* zincite (zinc oxide), molybdenum substituting for zinc, charge +2, spin 1, about C3v symmetry, nucleus: Zn with 4 O at 1.92 to 2.13 Å, 3.05 Å from the atom with the most spin, mean of 3 alike: HSE06 (remark: the isotropic part lacks core polarization) a_iso(⁶⁷Zn) 9.76 MHz, ⁶⁷Zn anisotropic hyperfine constant b (A∥ = a + 2b) 0.24 MHz
* wurtzite aluminum nitride (space group P63mc, hexagonal), zinc substituting for aluminum next to zinc substituting for aluminum, charge +1, spin 3/2, about Cs symmetry, nucleus: Zn with 4 N at 1.93 to 2.17 Å, part of the defect, 2.17 Å from the atom with the most spin, mean of 2 alike: HSE06 (remark: the isotropic part lacks core polarization) a_iso(⁶⁷Zn) -36.7 MHz, ⁶⁷Zn anisotropic hyperfine constant b (A∥ = a + 2b) -1.99 MHz
* α-alumina (space group R-3c, rhombohedral), zinc substituting for aluminum next to chlorine substituting for oxygen, charge +1, spin 1/2, about C1 symmetry, nucleus: Zn with 3 O at 1.84 to 1.90 Å and 1 Cl at 2.41 Å, part of the defect, 2.77 Å from the atom with the most spin: r2SCAN on HSE06 geometries (remark: the isotropic part lacks core polarization) a_iso(⁶⁷Zn) -2.92 MHz, ⁶⁷Zn anisotropic hyperfine constant b (A∥ = a + 2b) 0.85 MHz